Simulation summary

AgMoO2(AsO4) [P212121] by r2SCAN + spin-orbit coupling => SOC-induced valence-band spin splitting 22 meV, linear spin-splitting coefficient for holes 0.12 eV Å, spin splitting Δ$_{CB}$ 0.00 meV
BaGa2O4 [Ama2] by r2SCAN + spin-orbit coupling => SOC-induced valence-band spin splitting 0.00 meV, spin splitting Δ$_{CB}$ 0.00 meV
Ag$_{2}$AlF$_{5}$ [Immm, No. 71] by r2SCAN + spin-orbit coupling => SOC-induced valence-band spin splitting 0.00 meV, linear spin-splitting coefficient for holes 0.00 eV Å, spin splitting Δ$_{CB}$ 0.00 meV, spin-splitting strength α in the conduction band 0.00 eV Å
InGaThCl$_{6}$ [P$\bar{3}$1c, No. 163] by r2SCAN + spin-orbit coupling => SOC-induced valence-band spin splitting 0.00 meV, linear spin-splitting coefficient for holes 0.00 eV Å, spin splitting Δ$_{CB}$ 0.00 meV, spin-splitting strength α in the conduction band 0.00 eV Å
Ba2Ca2Sb2O [I4/mmm] by r2SCAN + spin-orbit coupling => SOC-induced valence-band spin splitting 0.00 meV, linear spin-splitting coefficient for holes 0.00 eV Å, spin splitting Δ$_{CB}$ 0.00 meV, spin-splitting strength α in the conduction band 0.00 eV Å
C$_{8}$H$_{8}$Br$_{2}$O [P2$_{1}$, No. 4] by r2SCAN + spin-orbit coupling => SOC-induced valence-band spin splitting 0.00 meV, spin splitting Δ$_{CB}$ 1 meV
La$_{3}$SiO$_{2}$N$_{3}$ [Fmm2, No. 42] by r2SCAN + spin-orbit coupling => SOC-induced valence-band spin splitting 0.00 meV, spin splitting Δ$_{CB}$ 0.00 meV
PbAlO(AsO$_{4}$) [C2/c, No. 15] by r2SCAN + spin-orbit coupling => SOC-induced valence-band spin splitting 0.00 meV, linear spin-splitting coefficient for holes 0.00 eV Å, spin splitting Δ$_{CB}$ 0.00 meV, spin-splitting strength α in the conduction band 0.00 eV Å
AgCd$_{2}$GaSe$_{4}$ [Cm, No. 8] by r2SCAN + spin-orbit coupling => SOC-induced valence-band spin splitting 7 meV, linear spin-splitting coefficient for holes 0.90 eV Å, spin splitting Δ$_{CB}$ 7 meV, spin-splitting strength α in the conduction band 0.88 eV Å
MgHSe [C2/m, No. 12] by r2SCAN + spin-orbit coupling => SOC-induced valence-band spin splitting 0.00 meV, linear spin-splitting coefficient for holes 0.00 eV Å, spin splitting Δ$_{CB}$ 0.00 meV, spin-splitting strength α in the conduction band 0.00 eV Å
ordered SnTe$_{0.5}$Se$_{1.5}$ [Pm, No. 6] by r2SCAN + spin-orbit coupling => SOC-induced valence-band spin splitting 15 meV, linear spin-splitting coefficient for holes 0.64 eV Å, spin splitting Δ$_{CB}$ 20 meV
KCu$_{2}$TaS$_{4}$ [Ama2, No. 40] by r2SCAN + spin-orbit coupling => SOC-induced valence-band spin splitting 0.00 meV, spin splitting Δ$_{CB}$ 18 meV, spin-splitting strength α in the conduction band 0.26 eV Å
ordered TlSr$_{0.5}$Ca$_{0.5}$Br$_{3}$ [R3, No. 146] by r2SCAN + spin-orbit coupling => SOC-induced valence-band spin splitting 120 meV, spin splitting Δ$_{CB}$ 160 meV, spin-splitting strength α in the conduction band 0.65 eV Å
JBW zeolite silica by r2SCAN + spin-orbit coupling => SOC-induced valence-band spin splitting 0.00 meV, linear spin-splitting coefficient for holes 0.00 eV Å, spin splitting Δ$_{CB}$ 0.00 meV, spin-splitting strength α in the conduction band 0.00 eV Å
Sr$_{3}$UO$_{2}$(TeO$_{3}$)$_{4}$ [C2/c, No. 15] by r2SCAN + spin-orbit coupling => SOC-induced valence-band spin splitting 0.00 meV, linear spin-splitting coefficient for holes 0.00 eV Å, spin splitting Δ$_{CB}$ 0.00 meV, spin-splitting strength α in the conduction band 0.00 eV Å
Ag(HF$_{2}$)F$_{2}$ [Cmcm, No. 63] by r2SCAN + spin-orbit coupling => SOC-induced valence-band spin splitting 0.00 meV, linear spin-splitting coefficient for holes 0.00 eV Å, spin splitting Δ$_{CB}$ 0.00 meV, spin-splitting strength α in the conduction band 0.00 eV Å
NaInS$_{2}$ [R$\bar{3}$m, No. 166] by r2SCAN + spin-orbit coupling => SOC-induced valence-band spin splitting 0.00 meV, linear spin-splitting coefficient for holes 0.00 eV Å, spin splitting Δ$_{CB}$ 0.00 meV, spin-splitting strength α in the conduction band 0.00 eV Å
spinel magnesium indium oxide by r2SCAN + spin-orbit coupling => SOC-induced valence-band spin splitting 0.00 meV, linear spin-splitting coefficient for holes 0.00 eV Å, spin splitting Δ$_{CB}$ 0.00 meV, spin-splitting strength α in the conduction band 0.00 eV Å
C$_{26}$H$_{6}$F$_{10}$N$_{2}$ [P$\bar{1}$, No. 2] by r2SCAN + spin-orbit coupling => SOC-induced valence-band spin splitting 0.00 meV, linear spin-splitting coefficient for holes 0.00 eV Å, spin splitting Δ$_{CB}$ 0.00 meV, spin-splitting strength α in the conduction band 0.00 eV Å
Na2SrPbCl6 [R3] by r2SCAN + spin-orbit coupling => SOC-induced valence-band spin splitting 0.00 meV, spin splitting Δ$_{CB}$ 71 meV, spin-splitting strength α in the conduction band 0.36 eV Å
C9H9BrO3 [P21] by r2SCAN + spin-orbit coupling => SOC-induced valence-band spin splitting 0.00 meV, spin splitting Δ$_{CB}$ 0.00 meV
C$_{22}$H$_{28}$Cl$_{6}$O$_{9}$ [R3m, No. 160] by r2SCAN + spin-orbit coupling => SOC-induced valence-band spin splitting 0.00 meV, spin splitting Δ$_{CB}$ 0.00 meV
Tl$_{2}$InBr$_{3}$ [R$\bar{3}$c, No. 167] by r2SCAN + spin-orbit coupling => SOC-induced valence-band spin splitting 0.00 meV, linear spin-splitting coefficient for holes 0.00 eV Å, spin splitting Δ$_{CB}$ 0.00 meV, spin-splitting strength α in the conduction band 0.00 eV Å
SrCuInTe$_{3}$ [P2$_{1}$/m, No. 11] by r2SCAN + spin-orbit coupling => SOC-induced valence-band spin splitting 0.00 meV, linear spin-splitting coefficient for holes 0.00 eV Å, spin splitting Δ$_{CB}$ 0.00 meV, spin-splitting strength α in the conduction band 0.00 eV Å